Al2 C2 V3 W1 in P3m1; PET-OMat-S (machine-learned potential); bulk modulus B0: 173 GPa
FeAs2 in Pnnm, at 2 GPa; r²SCAN; bulk modulus B0: 161 GPa
CdZnSi2P4 in I-4; SevenNet-l3i5 (machine-learned potential); bulk modulus B0: 76 GPa
Mo4 Nb2 Pt1 Rh1 in Pmmm; PET-OMat-S (machine-learned potential); bulk modulus B0: 229 GPa
Ge1 Ir1 in P6_3/mmc; LDA; bulk modulus B0: 221 GPa
Nb2 Sb1 Ti1 in P4_2/mmc; GGA-PBEsol; bulk modulus B0: 167 GPa
Ag2ZnSiSe4 in Pc; GGA-PBEsol; bulk modulus B0: 60 GPa
ZrTaSi in Fmmm; PET-OMAD-S (machine-learned potential); bulk modulus B0: 153 GPa